bare W(110) versus amorphous Si3N4 with 4.3 NH2 and 4.3 NH per nm², initial uptake of bis(tert-butylimido)bis(dimethylamido)molybdenum after the inhibitor butanal (100 Pa; a full layer wherever it stays), precursor at 10 Pa | transition-state theory on rev-vdW-DF2//r2SCAN+rVV10 (no better than guessing on published processes) (remark: this method missed its lab check on sticking probabilities; first steps on ideal surfaces, not a film's selectivity; one patch of a glass that a learned potential made; the slab has a lower form; this approach missed its lab check on selectivity; uptake on W(110) is rough) | log10 uptake rate on W(110) minus log10 uptake rate on Si3N4 at 150 °C -42.9 | log10 uptake rate on W(110) minus log10 uptake rate on Si3N4 at 250 °C -35.0 | log10 uptake rate on W(110) minus log10 uptake rate on Si3N4 at 350 °C -30.3